Calculated properties

amorphous multicomponent oxide with In, Ga and Zn cations in a mole ratio of 3:1:1, O atom (bonded to 1 In and 2 Zn; to 2 In and 2 Zn without the defect; 2.84 Å from the defect) at an O vacancy with one H 3.9 Å away (charge +1; as H on metal; the missing O was bonded to 1 In and 3 Zn; the metals nearest to the vacant site are Zn at 2.0 Å, Zn at 2.1 Å, Zn at 2.4 Å, In at 2.5 Å and In at 3.0 Å)
functional: DFT (r2SCAN)
remark: such values missed their lab check; a learned potential made the glass; the sign means little, as η is near 1
C_Q (e²qQ/h) of ¹⁷O: -2.80 MHz
asymmetry parameter η of the electric field gradient tensor: 0.94

SiHCl2 adsorbed on Ru/Si-terminated CsCl-type RuSi(110) precovered with 14.4 Si per nm², 0.97 nm² surface supercell
functional: optB88-vdW//rev-vdW-DF2
remark: the same calculation in rev-vdW-DF2 missed its lab check on clean surfaces
E_form (ref. HCl(g), SiH4(g), H2(g)): -2.40 eV
E_ads − E_ads(clean surface), positive if weaker: 0.66 eV

bare MgO (100) substrate, C atom (bonded to 2 F and C, and to O of the surface) of intact adsorbed hexafluorobutadiene, adsorption density 0.71 nm⁻²
functional: r²SCAN ΔSCF on r²SCAN+rVV10 geometries
remark: its lab check passed, but had no case like this; at best metastable, as a reacted form is lower; less sure, as electrons probably drifted into a level that the hole pulls down
C 1s core ionization energy (relative to the vacuum level of the surface with no adsorbate, calibrated using one experimental peak): 295.27 eV

amorphous multicomponent oxide with In, Ga and Zn cations in a mole ratio of 1:4:1, Ga atom (bonded to 5 O; 3.48 Å from the defect) at an O vacancy holding one H (charge +1; as H on metal; the missing O was bonded to 3 Ga and 1 Zn; nearest metals Ga at 1.8 Å, Ga at 2.0 Å, Ga at 2.4 Å, Zn at 2.6 Å and Ga at 3.6 Å)
functional: HSE06 on r²SCAN geometries
remark: such values missed their lab check; a learned potential made the glass
⁷¹Ga NMR quadrupolar coupling parameter C_Q: 15.9 MHz

α-cristobalite SiO2(101) with 4.9 single silanols per nm², C atom (in C8H19MoN2S; bonded to N and 3 C; one of 2 alike) of the adsorbed product of the step O-Mo(NtBu)2(NMe2)* + H2S → O-Mo(NtBu)2(SH)* + HNMe2 (earlier: Mo(NtBu)2(NMe2)2 binds at O-H and loses NMe2 as HNMe2), coverage 0.61 per nm²
functional: PBEsol ΔSCF on r²SCAN+rVV10 geometries
remark: not checked against measurements; the product may have lower forms
core-level C 1s binding-energy shift (relative to C bonded to N and 3 C in gaseous Mo(NtBu)2(NMe2)2): 0.28 eV

reaction cyclo[C(CH2)CCHCHCH]* → cyclo[C(CH)CCHCHCH]* + H* on Si-terminated PtSi(011) (axes b < a < c) precovered with 15.8 Si per nm², 1.58 nm² surface supercell
functional: RPBE//rev-vdW-DF2
remark: the surface itself rearranges; the layer rearranges into a higher form than its reference, and a lower one may exist; the search may have missed a lower arrangement of the layer
intrinsic activation energy of the surface step, from the adsorbed reactant: 1.58 eV
transition-state energy relative to that on the clean surface, both referenced to the gas phase: 0.24 eV

amorphous ternary oxide containing indium and gallium in a mole ratio of 1 to 2, O atom (bonded to 2 In and 2 Ga; 2.60 Å from the defect) at an O vacancy (charge 0; the missing O was bonded to 3 In and 1 Ga; nearest metals In at 1.7 Å, Ga at 2.1 Å, In at 2.3 Å, In at 2.4 Å and Ga at 3.0 Å)
functional: DFT (r2SCAN)
remark: not checked against measurements; a learned potential made the glass; with the core hole its sign may differ
initial-state ΔBE(O 1s) vs. the O mean in the defect-free film: -0.02 eV
initial-state oxygen 1s core-electron binding energy minus that of the same atom without the defect: 0.28 eV

cubic C (space group Fd-3m, cubic), tin–vacancy pair, lowest formation energy configuration for each q
functional: hybrid DFT (HSE06)
Fermi level above EV at which the stable charge state changes between 0 and -1, for a hydrostatic volume change of -1.5%: 2.323 eV
Fermi level above EV at which the stable charge state changes between 0 and -1, for a hydrostatic volume change of +1.5%: 2.283 eV
ε(0/-1) − E_VBM at -2% (001) biaxial strain, lowest-energy orientation: 2.143 eV
ε(0/-1) − E_VBM at +2% (001) biaxial strain, lowest-energy orientation: 1.959 eV
defect level E(0/-1) − Ev in the most stable orientation, uniaxially stressed along [110] to -1% strain: 2.245 eV
defect level E(0/-1) − Ev in the most stable orientation, uniaxially stressed along [110] to +1% strain: 2.189 eV